Task: estimate the r2SCAN+rVV10 with HSE06 band edges result for Y on Mo's site in 3R-MoS2 [R3m] (remark: this method missed its lab check).
Answer: maximum stable charge state, q_max 0.00 e